Calculated properties

B2 CoFe (Pm-3m) by r2SCAN -> E_f -0.23 eV atom⁻¹
WAl5 (P6322) by WC (remark: doubtful: it includes the strain energy of another functional's geometry) -> E_f -0.16 eV atom⁻¹
ZrSnS4 (Cmmm) by PBEsol -> E_f -0.87 eV atom⁻¹
HfSi3O8 (R3m) by MACE-MPA-0 (machine-learned potential) -> E_f -3.03 eV atom⁻¹
NbSiC2 (P3m1) by PET-OMat-S (machine-learned potential) -> E_f 0.14 eV atom⁻¹
AlMoN2 (R-3m) by LDA (remark: doubtful: it includes the strain energy of another functional's geometry) -> E_f -1.12 eV atom⁻¹
SnWS4 (P3m1) by PET-OMat-S (machine-learned potential) (remark: doubtful: it includes the strain energy of another functional's geometry) -> E_f -0.34 eV atom⁻¹
ordered IrGe0.4Si0.6 (P4/mmm) by r2SCAN -> E_f -0.17 eV atom⁻¹
Cu2In2SnSb (P-4m2) by MACE-MPA-0 (machine-learned potential) -> E_f 0.02 eV atom⁻¹
AuInSn2 (P-3m1) by PET-MAD-S 1.6 (machine-learned potential) -> E_f -0.05 eV atom⁻¹
ordered W0.5Mo0.5Se2 (P-6m2) by revPBE (remark: doubtful: it includes the strain energy of another functional's geometry) -> E_f -0.54 eV atom⁻¹
NaLiAl2O4 (C2221) by PBE (remark: doubtful: it includes the strain energy of another functional's geometry) -> E_f -2.61 eV atom⁻¹